Computed values

formula  symmetry  case  theory  total energy per atom referenced to zero strain [meV atom⁻¹]  σ$_{uniaxial}$ (tensile > 0) [GPa]
intermetallic AuCu$_5$  #59  uniaxial ε_[001] = +1.5%, ε$_⊥$ = 0  EAM (force field)  2.353  3.889